DFT results

germanium phosphide (GeP) (space group No. 12) by LDA → density of states within about 0.4 eV of the Fermi level 0.090 states/eV per atom
Ag3In3Te5Se (space group No. 8) by GGA-PBEsol → density of states within about 0.4 eV of the Fermi level 0.462 states/eV per atom, shear modulus (Hill average) 22.47 GPa, Young's modulus (Hill average) 60.21 GPa, highest zone-centre vibration of the computed cell 138.3 cm⁻¹, energy of mixing from AgInSe2 and AgInTe2 in the R-3m structure 5.954 meV/atom, Poisson's ratio (Hill average) 0.340
MgLaMn2Al (space group No. 22) by HSE12s → density of states within about 0.4 eV of the Fermi level 0.497 states/eV per atom, spin polarisation near the Fermi level 15.30 %
InBiS2 (space group C2/m) by optB88-vdW → density of states within about 0.4 eV of the Fermi level 0.143 states/eV per atom